Calculated properties

formula	system	theory	remark	log10 θ_mol,eq (fractional, non-reactive) at 250 °C
bare Ru(0001) surface	tricarbonyl(trimethylenemethane)ruthenium adsorbed on a full inhibitor layer of 1,2,4-triazole (bound by triazole → C2H3N3*; 3.8 per nm²), less one molecule per cell,, A = 1.57 nm², P = 10 Pa	transition-state theory on rev-vdW-DF2//r2SCAN+rVV10	not checked against measurements; it binds more strongly between the inhibitors; with estimated vibrations	-8.1
bare W(110) surface	methoxo(methyl)bis(methylcyclopentadienyl)hafnium adsorbed on a full inhibitor layer of butanethiol (bound by BuSH → C4H9* + S* + ½ H2; 2.7 per nm²), less one molecule per cell,, A = 1.48 nm², P = 10 Pa	transition-state theory on rev-vdW-DF2//r2SCAN+rVV10	not checked against measurements; with estimated vibrations	-6.5